Calculated properties

Calculations on the band of the Si-O stretch of O bonded to In and Si (one mode per cell) at the reacting site after the step In-O-H* + HfCl4 → In-O-HfCl3* + HCl (earlier: InMe3 binds at O-H and loses Me as CH4, then H2O replaces the grafted group's Me with OH, releasing CH4 (twice)) on α-cristobalite SiO2(101) with a single-silanol density of 4.9 nm⁻² (A_cell = 1.6 nm²) with r2SCAN+rVV10 (remark: such values missed their lab check in r2SCAN+rVV10; the product may have lower forms) yield a harmonic frequency ω of 1062 1/cm and a vibrational wavenumber in the harmonic approximation with hydrogen exchanged for deuterium of 1062 1/cm.